Calculated properties

DFT-LDA predicts that Al₂SSeTe (space group #8) has a volume of 25.1 Å³/atom.
rVV10 gives ZrSn₃Te₈ (space group #166) a density of states within about 0.4 eV of the Fermi level of 0.707 states/eV per atom, an elastic constant C11 of 48.63 GPa, an elastic constant C12 of 29.09 GPa, an elastic constant C13 of 25.59 GPa, an elastic constant C33 of 50.26 GPa and an elastic constant C44 of -0.66 GPa.
r2SCAN meta-GGA gives TiNbVW (space group #216) (at 6 GPa) (remark: without LO-TO splitting) a highest zone-center phonon of 250 cm-1.
WC predicts that ZrGaSe (space group #129) (remark: doubtful: it includes the strain energy of another functional's geometry) has a formation energy of -1.04 eV/atom.
HSE06 hybrid DFT predicts that Ti₃Fe₂Zn (space group #123) (at 7.5 GPa) has a volume of 12.9 Å³/atom.
HSE06 hybrid DFT gives ordered Mg₀.₂Zn₀.₈O (space group #119) an electron effective mass of 0.27 m_e.
HSE06 hybrid DFT predicts that SrCd₂Si₂ (space group #139) has a density of states within about 0.2 eV of the Fermi level of 0.126 states/eV per atom.
mBJ gives LaY₃Pd₄O₁₀ (space group #6) (-2.4% biaxial strain in the (001) plane) a calculated band gap of 1.88 eV.